{"formula": "Ir₂Nb₃V₃", "sg": "R32", "xc": "OFR2", "DOS within ~0.2 eV of EF [states/eV per atom]": 0.659}
{"formula": "GaNiRuZr", "sg": "F4̄3m", "xc": "BEEF-vdW", "DOS within ~0.2 eV of EF [states/eV per atom]": 0.741, "⟨vF⟩ [10⁵ m/s]": 3.438}
{"formula": "AlZr₂", "sg": "I4/mcm", "xc": "r²SCAN", "DOS within ~0.2 eV of EF [states/eV per atom]": 1.043}
{"formula": "NbWS₄", "sg": "P6̄m2", "xc": "TASK", "DOS within ~0.2 eV of EF [states/eV per atom]": 0.428}
{"formula": "CuSc₂Mg₂", "sg": "I4/mmm", "case": "uniaxially strained by -1.5% along [100], zero transverse strain", "xc": "r²SCAN", "DOS within ~0.2 eV of EF [states/eV per atom]": 0.650}
{"formula": "B2 RuV", "case": "uniaxial strain ∥ [111]: +4.5%", "xc": "LDA", "DOS within ~0.2 eV of EF [states/eV per atom]": 1.606, "⟨vF⟩ [10⁵ m/s]": 3.025, "strain energy Es [meV atom⁻¹]": 20.86, "stress along the uniaxial loading direction (positive for tension) [GPa]": 11.65}
{"formula": "GaTi₂N", "sg": "R3̄m", "case": "at 20 GPa", "xc": "optB86b-vdW", "DOS within ~0.2 eV of EF [states/eV per atom]": 0.349, "⟨vF⟩ [10⁵ m/s]": 3.801}
{"formula": "Zr₃HfO", "sg": "Pm3̄m", "xc": "AM05", "DOS within ~0.2 eV of EF [states/eV per atom]": 0.771}
{"formula": "TaPtGe", "sg": "P21/m", "case": "on the lattice of VPtGe", "xc": "GGA-PBEsol", "DOS within ~0.2 eV of EF [states/eV per atom]": 0.335}
{"formula": "Ti2SiPTe2", "sg": "P-4m2", "xc": "HSE06+D3(BJ)", "DOS within ~0.2 eV of EF [states/eV per atom]": 0.241, "Hill shear modulus [GPa]": 56.12, "VRH-averaged elastic modulus E [GPa]": 135.2, "C11 [GPa]": 219.9, "C12 [GPa]": 56.27, "C13 [GPa]": 39.94}
{"formula": "CrB-type ScSi", "sg": "Cmcm", "case": "at 5 GPa", "xc": "r²SCAN", "DOS within ~0.2 eV of EF [states/eV per atom]": 0.468, "⟨vF⟩ [10⁵ m/s]": 4.728}
{"formula": "AlRh₂Li", "sg": "Fm3̄m", "case": "constrained to the MnRh₂Al lattice", "xc": "r²SCAN+SOC", "DOS within ~0.2 eV of EF [states/eV per atom]": 0.649}
{"formula": "Zn₄TiSc₃", "sg": "P4/mmm", "xc": "SOGGA", "DOS within ~0.2 eV of EF [states/eV per atom]": 0.953}
{"formula": "Ga₃RhY₃Si₂", "sg": "P6̄2m", "xc": "SOGGA", "DOS within ~0.2 eV of EF [states/eV per atom]": 0.257}
{"formula": "Al₃Cu₂Y", "sg": "P6/mmm", "xc": "r²SCAN", "DOS within ~0.2 eV of EF [states/eV per atom]": 0.234, "Drude ħω_p (rms average over x, y and z) [eV]": 4.494, "unscreened plasma energy in the basal plane [eV]": 4.640, "ωp ∥ c [eV]": 4.185, "ρ × λ (directional average) [10⁻¹⁶ Ω m²]": 18.25, "resistivity–mean free path product in the basal plane [10⁻¹⁶ Ω m²]": 16.63}
{"formula": "Zn₃Ti", "sg": "P4/mmm", "xc": "HSEsol+SOC", "DOS within ~0.2 eV of EF [states/eV per atom]": 0.369}
{"formula": "Mo₃C₂", "sg": "R3̄c", "xc": "HSE06", "DOS within ~0.2 eV of EF [states/eV per atom]": 0.579}
{"formula": "TiZrSe₂Te₂", "sg": "P3m1", "case": "uniaxial strain ∥ [112̄0]: -1%", "xc": "r²SCAN+D3(BJ)", "DOS within ~0.2 eV of EF [states/eV per atom]": 0.282, "strain energy Es [meV atom⁻¹]": 0.708, "stress along the uniaxial loading direction (positive for tension) [GPa]": -0.780}
{"formula": "VZrGe", "sg": "P4/nmm", "xc": "r²SCAN", "DOS within ~0.2 eV of EF [states/eV per atom]": 0.431}
{"formula": "Ni₃Sb", "sg": "I4/mmm", "xc": "GGA-PBEsol", "DOS within ~0.2 eV of EF [states/eV per atom]": 0.751, "⟨vF⟩ [10⁵ m/s]": 3.891, "Hill shear modulus [GPa]": 59.68, "VRH-averaged elastic modulus E [GPa]": 162.4, "C11 [GPa]": 262.6, "C12 [GPa]": 147.7}
{"formula": "TiTaZrSi₆", "sg": "P2", "xc": "SCAN+rVV10", "DOS within ~0.2 eV of EF [states/eV per atom]": 0.281}
{"formula": "InAgCu₃", "sg": "Cm", "case": "at 20 GPa", "xc": "GGA-PBEsol", "DOS within ~0.2 eV of EF [states/eV per atom]": 0.257}
{"formula": "PtWHfS₆", "sg": "P3m1", "xc": "PBEsol+SOC", "DOS within ~0.2 eV of EF [states/eV per atom]": 0.194}
{"formula": "BiNiTe", "sg": "Pmn2₁", "xc": "PBEsol+SOC", "DOS within ~0.2 eV of EF [states/eV per atom]": 0.620}
{"formula": "D022 Pd₃V", "case": "[100]–[001] shear strain: +3%", "xc": "WC", "DOS within ~0.2 eV of EF [states/eV per atom]": 0.846, "⟨vF⟩ [10⁵ m/s]": 2.863, "spin polarization P close to the Fermi level [%]": 30.11, "largest atomic spin magnetic moment [μ_B]": 0.503}
{"formula": "AuSb₂", "sg": "Pnnm", "case": "constrained to the PdSb₂ lattice", "xc": "SCAN+rVV10", "DOS within ~0.2 eV of EF [states/eV per atom]": 0.424}
{"formula": "Ga₃Al₂P₄Bi", "sg": "R3m", "xc": "r²SCAN+rVV10", "DOS within ~0.2 eV of EF [states/eV per atom]": 0.090}
{"formula": "BiAgLiNa", "sg": "F4̄3m", "xc": "LDA", "DOS within ~0.2 eV of EF [states/eV per atom]": 0.059}
{"formula": "AuIn₄Sb₅", "sg": "R3m", "xc": "r²SCAN", "DOS within ~0.2 eV of EF [states/eV per atom]": 0.400}
{"formula": "In₂Cu₂Co₂TiZr", "sg": "P4̄m2", "case": "(110)-plane biaxial strain: +1.6%, cell clamped out of plane", "xc": "HSE06", "DOS within ~0.2 eV of EF [states/eV per atom]": 0.707, "strain energy Es [meV atom⁻¹]": 7.187, "half-trace of the in-plane stress tensor (compression negative) [GPa]": 4.596}
{"formula": "Ni₂V₃", "sg": "I4/mmm", "case": "uniaxial strain ∥ [001]: +1%", "xc": "LDA", "DOS within ~0.2 eV of EF [states/eV per atom]": 0.919}
{"formula": "Cu₃Ir₂Pt", "sg": "P6̄m2", "case": "(0001)-plane biaxial strain: +2.25%, cell clamped out of plane", "xc": "HSE03", "DOS within ~0.2 eV of EF [states/eV per atom]": 0.737, "strain energy Es [meV atom⁻¹]": 24.61, "half-trace of the in-plane stress tensor (compression negative) [GPa]": 12.05}